DFT results

formula	symmetry	method	result
Zr3PdS6	P31m, No. 157	DFT (r2SCAN)	theoretical gap's slope with the logarithm of the volume 1.49 eV; gap's slope with pressure -29.6 meV per GPa; theoretical least direct gap's slope with the logarithm of the volume 3.82 eV
Bi2Se3	Immm	r2SCAN+rVV10	theoretical gap's slope with the logarithm of the volume 3.13 eV; gap's slope with pressure -119.2 meV per GPa; theoretical least direct gap's slope with the logarithm of the volume 3.13 eV
InI	Cmcm, No. 63	r2SCAN+rVV10	theoretical gap's slope with the logarithm of the volume 5.21 eV; gap's slope with pressure -273.0 meV per GPa; theoretical least direct gap's slope with the logarithm of the volume 3.42 eV
LaPaO4	R-3m	DFT (r2SCAN)	theoretical gap's slope with the logarithm of the volume -3.04 eV; gap's slope with pressure 16.2 meV per GPa; theoretical least direct gap's slope with the logarithm of the volume -2.85 eV
K2Te	Fm-3m, No. 225	r2SCAN+rVV10	theoretical gap's slope with the logarithm of the volume -2.34 eV; gap's slope with pressure 154.5 meV per GPa; theoretical least direct gap's slope with the logarithm of the volume -2.74 eV
WTeO6	R-3, No. 148	DFT (r2SCAN)	theoretical gap's slope with the logarithm of the volume -3.77 eV; gap's slope with pressure 53.3 meV per GPa